Task: estimate the LDA+SOC result for an ultrathin sheet of Mo1 Se1 Ta1 Te3 (remark: doubtful).
Answer: electron work function 5.2 eV

Task: estimate the PBE+D3(BJ) result for Ga4TeSeS2 [P3m1] (+1.6% biaxial strain in the (0001) plane).
Answer: computed E_g 0.4 eV

Task: estimate the DFT-PBEsol result for Li2 Pd1 Pt1 Zn4 [R3̄m] (-3% uniaxial strain along [11-20], other dimensions held).
Answer: DOS within ~0.2 eV of E_F 0.290 states/eV per atom, strain energy 8.750 meV/atom and uniaxial stress (tension positive) -6.806 GPa

Q: What does DFT-PBEsol give for spinel MnGa₂O₄ (remark: not the ground state)?
A: The formation energy per atom is -1.8 eV per atom.

Task: estimate the PBE+D3(BJ) result for Ga1 In1 Se1 Te1 [P3̄m1] (-1% biaxial strain in the (0001) plane).
Answer: lattice strain perpendicular to the (0001) planes 0.781 %

Q: What does DFT-r2SCAN give for tetragonal ZrAl₃ (+4.5% biaxial strain in the (001) plane)?
A: The lattice strain perpendicular to the (001) planes is -2.028 %.

Q: What does DFT-PBEsol give for Mo1 N2 V1 [P4/mmm] (at 5 GPa)?
A: The ΔV/V_0 is -1.368 %.

Task: estimate the PET-MAD-S 1.6 (machine-learned potential) result for Ge1 O8 Si3 [C2] (+1.5% biaxial strain in the (001) plane).
Answer: mean atomic volume 15 A^3/atom